* NaCm3SiS7 (space group P63): DFT (r2SCAN) nearest neighbours (Si–S) 2.10 Å, nearest neighbours (Na–S) 2.71 Å, nearest neighbours (Cm–S) 2.84 Å
* TaK3PoSe3 (space group R3m): r²SCAN+rVV10 nearest neighbours (Ta–Se) 2.39 Å, nearest neighbours (Ta–Po) 2.76 Å, nearest neighbours (K–Se) 3.33 Å
* Zn2CuY2 (space group C2/m): DFT (r2SCAN) nearest neighbours (Cu–Zn) 2.48 Å, nearest neighbours (Y–Zn) 2.90 Å, nearest neighbours (Y–Cu) 2.92 Å
* PuTl2NaI6 (space group R3): r²SCAN+rVV10 nearest neighbours (Pu–I) 3.08 Å, nearest neighbours (Na–I) 3.12 Å, nearest neighbours (Tl–I) 3.47 Å
* NbTa14Zr (space group Cmmm): DFT (r2SCAN) nearest neighbours (Ta–Ta) 2.81 Å, nearest neighbours (Ta–Nb) 2.88 Å, nearest neighbours (Zr–Ta) 2.88 Å
* CuCa2O2Cl (space group R-3m): DFT (r2SCAN) nearest neighbours (Cu–O) 1.80 Å, nearest neighbours (Ca–O) 2.25 Å, nearest neighbours (Ca–Cl) 2.97 Å
* La2CaTe3 (space group P-3m1): r²SCAN+rVV10 nearest neighbours (Ca–Te) 3.17 Å, nearest neighbours (La–Te) 3.18 Å
* Th2Se3 (space group Pnma): r²SCAN+rVV10 nearest neighbours (Th–Se) 2.95 Å
* NH4V3O8 (space group P21/m): r²SCAN+rVV10 nearest neighbours (N–H) 1.02 Å, nearest neighbours (V–O) 1.59 Å, nearest neighbours (H–O) 1.76 Å
* U3CaK4S12 (space group Im-3m): r²SCAN+rVV10 nearest neighbours (U–S) 2.43 Å, nearest neighbours (Ca–S) 2.72 Å, nearest neighbours (K–S) 3.65 Å
* Ir2La2AsPO2 (space group P4mm): DFT (r2SCAN) nearest neighbours (Ir–P) 2.35 Å, nearest neighbours (La–O) 2.36 Å, nearest neighbours (Ir–As) 2.49 Å
* C13H15NO6 (space group P-1): r²SCAN+rVV10 nearest neighbours (H–O) 1.01 Å, nearest neighbours (H–N) 1.03 Å, nearest neighbours (C–H) 1.08 Å, nearest neighbours (C–O) 1.22 Å, nearest neighbours (C–C) 1.33 Å
* Au7Ca (space group Fm-3m): DFT (r2SCAN) nearest neighbours (Au–Au) 2.96 Å, nearest neighbours (Ca–Au) 2.96 Å
* NpTl2O2F4 (space group C2/m): DFT (r2SCAN) nearest neighbours (Np–O) 1.79 Å, nearest neighbours (Np–F) 2.18 Å, nearest neighbours (Tl–F) 2.73 Å
* NbLa2CaO6 (space group R-3): DFT (r2SCAN) nearest neighbours (Nb–O) 2.05 Å, nearest neighbours (Ca–O) 2.30 Å, nearest neighbours (La–O) 2.37 Å
* TiLaCaO4 (space group Aem2): r²SCAN+U nearest neighbours (Ti–O) 1.98 Å, nearest neighbours (La–O) 2.26 Å, nearest neighbours (Ca–O) 2.28 Å
* PuBaLiBr6 (space group P-31c): r²SCAN+U nearest neighbours (Li–Br) 2.78 Å, nearest neighbours (Pu–Br) 2.89 Å, nearest neighbours (Ba–Br) 3.24 Å
* MnTl2Cl3F (space group Immm): r²SCAN+U+rVV10 nearest neighbours (Mn–F) 2.04 Å, nearest neighbours (Mn–Cl) 2.55 Å, nearest neighbours (Tl–Cl) 3.19 Å
* AgPtB (space group R-3m): DFT (r2SCAN) nearest neighbours (B–B) 2.06 Å, nearest neighbours (Pt–B) 2.11 Å, nearest neighbours (Pt–Ag) 2.87 Å
* Zr6CI12 (space group R-3): r²SCAN+rVV10 nearest neighbours (Zr–C) 2.26 Å, nearest neighbours (Zr–I) 2.88 Å
* cubic antiperovskite Ba3SbN (space group Pm-3m): r²SCAN+rVV10 nearest neighbours (Ba–N) 2.74 Å, nearest neighbours (Ba–Sb) 3.87 Å
* Cu2NiTi3P6O24 (space group P1): r²SCAN+U nearest neighbours (P–O) 1.48 Å, nearest neighbours (Ti–O) 1.86 Å, nearest neighbours (Ni–O) 1.97 Å, nearest neighbours (Cu–O) 1.99 Å
* Ga3Cu2Ti2 (space group Cmcm): DFT (r2SCAN) nearest neighbours (Cu–Cu) 2.44 Å, nearest neighbours (Cu–Ga) 2.50 Å, nearest neighbours (Ti–Ga) 2.70 Å
* PtAgLi2Cl8 (space group P-1): DFT (r2SCAN) nearest neighbours (Pt–Cl) 2.33 Å, nearest neighbours (Ag–Cl) 2.41 Å, nearest neighbours (Li–Cl) 2.44 Å